At the DFT (PBEsol) level, tetragonal Pd3Al (space group #139) (remark: doubtful: two programs disagree under PBEsol) shows a refractive index at 193 nm of 1.490.